Calculated properties

r²SCAN+rVV10 gives Cs₂TlInSb₂ (space group #15) a magnetic moment of 0.00 μ_B/atom.
HSE06 gives CsSrAsSe₄ (space group #19) a theoretical energy band gap of 1.80 eV.
r²SCAN+rVV10 gives ordered In₀.₈Ga₀.₂N (space group #136) a ΔEf of -0.19 eV per atom.
r2SCAN predicts that Zr₂Nb₂CN₃ (space group #99) has a ΔEf of -1.41 eV per atom.
PBEsol gives ScNb₂MoC₃H (space group #123) a modulus of rigidity (G) of 182 GPa and a Young's modulus of 445 GPa.
PBEsol predicts that Ti₅Pt₃ (space group #193) has a mean atomic volume of 16.0 Å^3/atom.
r²SCAN+rVV10 gives Rb₂ThSe₃ (space group #12) a modulus of rigidity (G) of 17 GPa and a Young's modulus of 44 GPa.
r2SCAN gives TiGeF6 (space group R3) a theoretical direct band gap of 3.96 eV.
r2SCAN gives MgP₄ (space group #14) a ΔEf of -0.40 eV per atom.
LDA predicts that ErHg₂In (space group #225) has a mean atomic volume of 21.7 Å^3/atom.
r2SCAN gives Hf₄Al₄C₇ (space group #164) a mean atomic volume of 12.0 Å^3/atom.
DD-r²SCANH with spin-orbit coupling predicts that ordered Mg₀.₅Zn₀.₅S (space group #115) has a theoretical energy band gap of 4.62 eV.